DFT results

We ran r2SCAN on an O atom (bonded to 1 Ga and 3 Zn; 3.24 Å from the defect) at interstitial H (charge -1; as a hydroxyl; nearest metals Ga at 2.2 Å, Ga at 2.5 Å, Ga at 2.7 Å, Zn at 2.8 Å and In at 3.0 Å) in glassy InGaZnO4 (remark: not checked against measurements; a learned potential made the glass; metals trap two of the electrons, and in HSE06 such forms are almost never as stable as charge +1; includes a lasting rearrangement of the glass; without the cell's charged background, about 0.2 eV higher per unit of positive charge; with the core hole its sign may differ) and found that its initial-state O 1s binding-energy shift (relative to its element's mean in the defect-free film) is -0.56 eV and its initial-state O 1s binding-energy shift (relative to the same atom without the defect) is -0.91 eV.